Crystal & Space group & Method & Remark & Net moment [μB per atom] \\
\hline
Sc₄Zr₃Pt₈ & Pm-3m & r2SCAN & - & 0.00 \\
Ca₇Ag₂₄BeF₄₈ & Cm & r2SCAN & the magnetic order is undecided & 0.10 \\
CoTa₂F₁₂·2H₂O & P1 & r2SCAN+rVV10 & - & 0.00 \\
HfTa3PbB4 & Imm2 & r2SCAN & - & 0.00 \\
BaYHO₂ & P4/mmm & r2SCAN & - & 0.00 \\
La₂O₂Se & P-3m1 & r2SCAN & - & 0.00 \\
bayerite (Al(OH)₃) & - & r2SCAN+D4 & - & 0.00 \\
InPSe2S2 & P21 & HSE06+D3 & - & 0.00 \\
P₂O₅ & C2/c & r2SCAN & - & 0.00 \\
CsY₃Zr₅N₉ & P3m1 & r2SCAN+rVV10 & - & 0.00 \\
In₇As₅Te₃ & P3m1 & r2SCAN+rVV10 & - & 0.00 \\
GdSI & Pmmn & r2SCAN+rVV10 & - & 0.00 \\
TiSiN2 & Pmma & r2SCAN & - & 0.00 \\
CuPb₂Sn & I4/mcm & r2SCAN & - & 0.00 \\
Sc₂NiGa & Fm-3m & r2SCAN & - & 0.00 \\
FrTh2As3 & P63/mmc & r2SCAN+rVV10 & - & 0.00 \\